| Crystal | System | Method | Remark | Result |
|---|---|---|---|---|
| bare Rh(111) | C atom (in CO; bonded to O, and to 3 Rh of the surface) of the adsorbed product of the step Ni(CO)4 → Ni(CO)3* + CO*, coverage 1.01 per nm² | RPBE ΔSCF on r2SCAN+rVV10 geometries | its lab check passed, but had no case like this; the product may have lower forms | core-level C 1s binding energy (from the Fermi level, calibrated to one measured line) 285.22 eV |
| adsorbed ethanol on the bare (100) surface of nickel | coverage 1.04 per nm², intact | rev-vdW-DF2 | the same calculation in r2SCAN+rVV10 missed its lab check | adsorption energy (negative if bound) -0.74 eV |
| H-terminated Si(100)-(2×1), one H per dimer atom | etch step F(g) → F (on its neighbour Si), with the surface's Si-Si parted (the first reaction of F• near the Si-Si back bond of (*Si)2(*SiH)SiF), 1.18 nm² cell | HSE06-D3(BJ)//r2SCAN+rVV10 | not checked against measurements; its electronic state is in doubt | reaction energy (from the separated reactants to the product) -3.16 eV |
| clean Mo(110) | ordered monolayer of the carboxylic acid C8H8O2 (R-COOH → RCOO* + ½ H2, R = benzyl), 4.09 molecules per nm², 2 per cell | rev-vdW-DF2 | a carboxylate has bent over, and binds through its carbon too | mean number of bonds to the surface 6 per molecule; mean bond length from the molecule's O to the surface's Mo 2.18 Å; mean bond length from the molecule's C to the surface's Mo 2.43 Å |